First-principles data

crystal & symmetry & case & functional & remark & result \\
\hline
RuTi & No. 221 & In_Ti, chemical-potential range limited by precipitation of the pure elements or by vacancies forming spontaneously, without other compounds as competing phases & r2SCAN & not checked against measurements & dissolution energy of In from bulk In (Ru-rich) -0.42 eV; dissolution energy of In from bulk In (Ti-rich) 1.27 eV \\
amorphous TiSi2O6 & - & one HCl molecule, at one cell's lowest site, centred 2.75 Å from the nearest atom of the undisturbed glass, closest contact H to O 1.65 Å & PBE0-D3(BJ) on r2SCAN+rVV10 geometries & not checked against measurements; a learned potential made the glass; bonds of the glass change; for the intact gas, which may also react with the glass & solution energy (relative to the free gas, negative if bound) -0.37 eV \\
TiB2 & No. 191 & Ir_Ti & RPBE on r2SCAN geometries & not checked against measurements; may not be converged with the cell's size & heat of solution of iridium (references: bulk Ir and bulk Ti) 4.90 eV \\
interstitial Ir atom in normal-density a-SiO2 generated by bond switching & - & defect charge +3, EF at mid-gap, mean over cells (lowest-energy site in each) & r2SCAN & not checked against measurements; the glass is a bond-switching model & solution energy with respect to elemental bulk Ir 11.89 eV; formation energy with μ_Ir set to the energy of an isolated Ir atom 4.79 eV \\
HfB2 & No. 191 & Bi_Hf & optB86b-vdW on r2SCAN geometries & not checked against measurements; may not be converged with the cell's size & heat of solution of bismuth (references: bulk Bi and bulk Hf) 8.66 eV \\
RuSi & Pm-3m & Li on Ru's site, rich limits set by the pure elements or spontaneous vacancies, ignoring other compounds & r2SCAN & not checked against measurements & dissolution energy of Li from bulk Li (Ru-rich) 0.76 eV; dissolution energy of Li from bulk Li (Si-rich) 0.49 eV \\
WN & No. 221 & Mg_W & r2SCAN & not checked against measurements & heat of solution of magnesium (references: bulk Mg and bulk W) 1.12 eV \\
Ta4N5 & No. 87 & O at a vacancy trap on the Ta sublattice, O in a Ta vacancy surrounded by 3 Ta and 1 N, N host atoms displaced from ideal sites, vacancy creation included, O supplied from O2 gas, removed Ta to pure Ta & r2SCAN & not checked against measurements & E_sol (no ZPE) 1.84 eV; zero-point-corrected energy of solution ΔE_sol 1.87 eV \\
Ni3Si & No. 221 & P at a vacancy trap on the Ni sublattice, P coordinated by 11 Ni and 1 Si, one Si displaced from its site onto the Ni sublattice, vacancy formation energy included, P from PH3 with H2 as by-product, removed Ni referenced to elemental Ni & r2SCAN+rVV10 on rescaled r2SCAN geometries & not checked against measurements & E_sol (no ZPE) 0.23 eV; impurity solution energy after r2SCAN zero-point correction 0.04 eV \\
NiSi2 & No. 225 & Rh_i & optB86b-vdW on r2SCAN geometries & not checked against measurements; it pushes an atom of Ni off its site & Rh defect formation energy (reference: elemental bulk Rh) 0.20 eV \\
extra Sc atom in OSG (SiCOH) with a methyl group on every Si & - & total cell charge 0, mean over cells of the lowest-energy site & r2SCAN & not checked against measurements; the glass is a bond-switching model & solution energy with respect to elemental bulk Sc 1.34 eV; formation energy with μ_Sc set to the energy of an isolated Sc atom -2.67 eV \\
Re & No. 194 & Nb_Re & optB86b-vdW on r2SCAN geometries & not checked against measurements & Nb defect formation energy (reference: elemental bulk Nb) 0.58 eV \\